- Ge5Si7 (P1), In_Ge center (site 5 of 5), 1 in 10: PBE (remark: doubtful: it includes the strain energy of another functional's geometry) substitution energy 1.2 eV
- CaFH (F-43m), La_Ca center, 1 in 8: r2SCAN (remark: doubtful: it includes the strain energy of another functional's geometry) substitution energy 1.4 eV
- ordered HgS0.5Se0.5 (P3m1), P_Se center (site 2 of 3), 1 in 9: PBE substitution energy 1.3 eV
- Cu5Lu (I-4m2), Zr_Lu center, under -2% of biaxial strain in the (001) plane, 1 in 4: PET-MAD-S 1.6 (machine-learned potential) substitution energy 0.2 eV
- CoNiSi4 (R-3m), Au_Ni center, 1 in 4: PET-OMat-S (machine-learned potential) substitution energy 2.0 eV
- NbS2Se2W (P-6m2), Bi_W center, 1 in 4: PET-OMat-S (machine-learned potential) (remark: doubtful: it includes the strain energy of another functional's geometry) substitution energy 4.2 eV
- ordered Hf0.5Zr0.5O2 (I-4m2), Ta_Hf center, 1 in 5: r2SCAN (remark: doubtful: it includes the strain energy of another functional's geometry) substitution energy 3.6 eV
- AlGaMgO4 (R3m), Si_Al center, 1 in 4: r2SCAN+rVV10 (remark: doubtful: it includes the strain energy of another functional's geometry) substitution energy 4.1 eV
- C11b Ge2Mo, Ti_Mo center, 1 in 9: PBE substitution energy -0.5 eV
- CsCl-type AlNi, Zn_Ni center, 1 in 16: PBE substitution energy 1.5 eV
- Ga3N8V3 (Pm), C_N center (site 3 of 8), 1 in 16: LDA (remark: doubtful: it includes the strain energy of another functional's geometry) substitution energy 3.9 eV
- InNTiZr (P-6m2), Cd_In center (next to 6 In and 6 Ti), 1 in 8: r2SCAN substitution energy 0.3 eV
- rock-salt NZr, Ti_Zr center, 1 in 16: PBE substitution energy 0.4 eV
- K3NbO8 (I-42m), N_O center (3-fold site), 1 in 16: r2SCAN substitution energy 2.7 eV
- Co3NiSi8 (Pm-3m), Ru_Ni center, 1 in 4: PW91 (remark: doubtful: it includes the strain energy of another functional's geometry) substitution energy 0.7 eV
- Hf2SSe3 (Pm), Te substituting for Se (site 1 of 3), 1 in 12: PET-OMat-S+D3(BJ) (machine-learned potential) substitution energy 0.9 eV